Simulation summary

| compound | space group | system | theory | computed VBM–CBM gap [eV] | experiment |
|---|---|---|---|---|---|
| SrCa4Mg | P4/mmm | - | DFT-HSE06 | 0.00 | - |
| La₅Pt₂(001) slab | C2/c | d_slab = 10.8 Å | SG4 | 0.00 | - |
| NiCu₃ | Pm3̄m | - | BEEF-vdW | 0.00 | Cu0.75Ni0.25 (alloy, Fm-3m): band gap = 0 eV (metallic, no gap) |
| Pb₃SnSe₄(110) slab | P4/mmm | d_slab = 6.1 Å | HISS | 1.86 | - |
| CoNi5 | Cmmm | (010) surface, 10.4 Å film | PBEsol+DMFT | 0.00 | - |
| InSb₃STe₅ | Cm | isolated sheet, 1-layer | HISS | 0.94 | - |
| LaRh2O6 | P-31m | - | DFT-HSE06 | 0.00 | - |
| Fe3B | Pnma | (010) surface, 9.8 Å film | DFT-HSE06 | 0.00 | - |
| InAl₂P₂As(101̄0) slab | P6₃mc | d_slab = 3.5 Å | DFT-HSE06 | 2.63 | - |
| Hf5C4N | I4/m | (001) surface, 6.9 Å film | DFT-HSE06 | 0.00 | - |
| CoOsF₆(112̄0) slab | R3̄ | d_slab = 10.4 Å | DFT-HSE06 | 1.63 | - |
| rock-salt GaN | Fm-3m | - | optB88-vdW | 0.33 | GaN (phase not stated): band gap = 3.5 eV (direct, at low temperature) |
| Mn₄AlC₂As(112̄0) slab | P6̄m2 | d_slab = 4.4 Å | PBEsol+DMFT | 0.00 | - |
| BaMnAl₃ | Pm3̄m | - | r2SCAN-L | 0.00 | - |
| SiTe₂ | P4₁2₁2 | - | revTPSS | 0.87 | - |
| RuTlOCl4 | C2/m | sheet, 1 layer | DFT (LDA) | 0.00 | - |
| HfGe₂(0001) slab | P6₂22 | d_slab = 16.3 Å | DFT (LDA) | 0.00 | bulk HfGe2 (Cmcm): band gap = 0 eV (a metal, no gap) |
| Pd₈AgTe₂(100) slab | C2/m | d_slab = 13.8 Å | DFT-r2SCAN | 0.00 | - |
| ScAgTe₂O₈(010) slab | Cmmm | d_slab = 3.6 Å | DFT-HSE06 | 1.27 | - |
| TaRh2 | Cmcm | (001) surface, 9.7 Å film | DFT-HSE06 | 0.00 | - |
| KNaTl₂Cl₈ | I4̄ | - | PBEsol0 | 4.18 | - |
| SnGe2SeTe2 | Cm | (010) surface, 4.2 Å film | DFT-PBEsol | 0.59 | - |
| Pt5Sn | Cmmm | - | DFT-r2SCAN | 0.00 | - |
| CoPtSe₄ | P2/m | isolated sheet, number of layers: 2 | PBEsol+DMFT | 0.00 | - |